First-principles data

compound; symmetry; case; functional; remark; result
triclinic AgIn6Au5Sn3; #1; neutral Sn-site vacancy (site 2 of 3), cell size N_atoms = 30; DFT-r2SCAN; -; density of states within about 0.4 eV of the Fermi level 0.350 states/eV per atom
monoclinic MnAu6Cd2; #12; -; DFT-HSE06; not the ground state; "density of states within about 0.4 eV of the Fermi level 0.237 states/eV per atom; spin polarisation near the Fermi level -0.29 %; largest spin moment on one atom 4.578 μB"
monoclinic Ca2Mg3Au2Ga; #8; neutral Au-site vacancy (next to 3 Ca, 1 Ga and 5 Mg), cell size N_atoms = 48; DFT-HSE06; -; density of states within about 0.4 eV of the Fermi level 0.411 states/eV per atom
rhombohedral Ag4GeSb3Te8; #166; neutral Ag-site vacancy (site 2 of 2), cell size N_atoms = 32; DFT-PBEsol; -; density of states within about 0.4 eV of the Fermi level 0.347 states/eV per atom
rhombohedral MgSnIn4Se8; #160; neutral Mg-on-In antisite (4-fold site), cell size N_atoms = 28; optB86b-vdW; -; density of states within about 0.4 eV of the Fermi level 0.200 states/eV per atom
hexagonal ZrRh3Ge2; #194; -; HISS; -; density of states within about 0.4 eV of the Fermi level 0.216 states/eV per atom
Hf9TiIn2; P4/mmm; neutral H interstitial, 24-atom cell; DFT-HSE06; -; density of states within about 0.4 eV of the Fermi level 0.730 states/eV per atom
tetragonal Mg2TiSn; #123; neutral Sn-site vacancy, cell size N_atoms = 32; DFT-PBEsol; -; density of states within about 0.4 eV of the Fermi level 0.666 states/eV per atom
orthorhombic Hf2ZrIrN; #63; Ru dopant on an Ir site, 1 in every 6 substituted; DFT-HSE06; -; density of states within about 0.4 eV of the Fermi level 0.326 states/eV per atom
Ba3Sr3Ca; P63/m; Na substituting for Ca, 25% Na; rev-vdW-DF2; -; density of states within about 0.4 eV of the Fermi level 1.539 states/eV per atom
AlB2-type VB2; -; Hf dopant on a vanadium site, 1 in every 8 substituted; r²SCAN+SOC; -; density of states within about 0.4 eV of the Fermi level 0.380 states/eV per atom
monoclinic YSc2CBi; #10; -; vdW-DF3-opt1; -; density of states within about 0.4 eV of the Fermi level 0.785 states/eV per atom
trigonal TaPt3Se8; #164; Cl dopant on a Se site (site 2 of 4), 1 in every 24 substituted; OFR2; -; density of states within about 0.4 eV of the Fermi level 0.356 states/eV per atom
monoclinic ZrSnS2Se2; #12; -; optB88-vdW; -; density of states within about 0.4 eV of the Fermi level 0.280 states/eV per atom
monoclinic La2Zn2SiGe; #12; -; DFT-HSE06; -; "density of states within about 0.4 eV of the Fermi level 0.506 states/eV per atom; energy of mixing from LaZnSi and LaZnGe in the P63/mmc structure -0.465 meV/atom"
orthorhombic ScGe2; #70; -; DFT-HSE06; -; density of states within about 0.4 eV of the Fermi level 0.343 states/eV per atom
monoclinic TiTa5W6; #12; -; DFT-PBEsol; -; density of states within about 0.4 eV of the Fermi level 0.878 states/eV per atom
ScCoCuSn; F-43m; neutral Co vacancy, 32-atom cell; DFT-HSE06; -; density of states within about 0.4 eV of the Fermi level 0.496 states/eV per atom
trigonal BaSrPt2Ga2; #164; Rb dopant on a Ba site, 1 in every 4 substituted; DFT-PBEsol; -; density of states within about 0.4 eV of the Fermi level 0.601 states/eV per atom
tetragonal Mg4Pd3In; #123; -; DFT-r2SCAN; -; density of states within about 0.4 eV of the Fermi level 0.324 states/eV per atom
trigonal Pd2In3; #164; Pb dopant on an In site (6-fold site), dopant: Pb, 11.1%; DFT-PBEsol; -; density of states within about 0.4 eV of the Fermi level 0.294 states/eV per atom
rhombohedral Ti2InN; #166; Ga dopant on an In site, 1 in every 7 substituted; mBEEF; -; density of states within about 0.4 eV of the Fermi level 0.531 states/eV per atom
MgZn2-type KNa2; -; -; DFT-r2SCAN; -; density of states within about 0.4 eV of the Fermi level 0.543 states/eV per atom
Ti6Cr2C3N5; P1; P substituting for N (site 4 of 5), 1 in 10; DFT-PBEsol; -; "density of states within about 0.4 eV of the Fermi level 0.368 states/eV per atom; spin polarisation near the Fermi level -0.94 %; net spin moment of the cell 7.048 μB; largest spin moment on one atom 1.800 μB"